Calculated properties

DFT (r2SCAN) predicts that tetragonal AuCa2Rh4Sb3 [No. 115] has a magnitude of CQ(Au) of 8.78 MHz and a highest Au NQR frequency of 4.39 MHz. r²SCAN+U gives trigonal AlCoO6Os [No. 163] a magnitude of CQ(Al) of 0.416 MHz, a highest Al NQR frequency of 0.125 MHz, a Vzz(Os) of 13.5 ×10²¹ V/m², a (Vxx − Vyy)/Vzz at the Os site of 0.00, a magnitude of CQ(Os) of 280 MHz and a highest Os NQR frequency of 140 MHz. DFT (r2SCAN) gives Ba8Au2Ga [Cm] a magnitude of CQ(Ga) of 11.0 MHz and a highest Ga NQR frequency of 5.69 MHz. DFT (r2SCAN) predicts that tetragonal As2CsIr2 [No. 139] has a magnitude of CQ(Ir) of 225 MHz and a highest Ir NQR frequency of 112 MHz.